Calculated properties

## ordered ZnS0.25Se0.75 (Cc, No. 9)
MS2 results
remark: doubtful: it includes the strain energy of another functional's geometry
energy difference ΔE with respect to the Cm arrangement having 42% dissimilar-atom pairs: 0.096 meV per atom

## In3AlSb4 (Cm), Cm order with 38% unlike pairs
optB88-vdW results
remark: doubtful: it includes the strain energy of another functional's geometry
energy difference ΔE with respect to the Cm arrangement having 42% dissimilar-atom pairs: -0.014 meV per atom